## bare Si(100), with buckled dimers (p(2×2)) versus amorphous Si2N2O with 1.7 NH2, 3.4 OH and 3.4 NH per nm², initial uptake of Ge2H6 with no inhibitor, precursor pressure at the surface 10 Pa
transition-state theory on optB88-vdW//r2SCAN+rVV10 (no better than guessing on published processes) results
remark: r2SCAN+rVV10 missed its lab check on sticking probabilities; first steps on ideal surfaces, not a film's selectivity; one patch of a glass that a learned potential made; the slab has a lower form; this approach missed its lab check on selectivity; uptake on Si2N2O is rough
log10 of the uptake-rate selectivity for bare Si over Si2N2O at 400 °C: 12.6
log10 of the uptake-rate selectivity for bare Si over Si2N2O at 500 °C: 11.0